Simulation summary

tetragonal CaRhNiSi2 (No. 119), +2.4% uniaxial strain along [110] by HSE06 -> calculated E_gap 0.00 eV
Ti2WCu (P4/mmm) by vdW-DF-C09 -> formation energy from the elements -0.08 eV per atom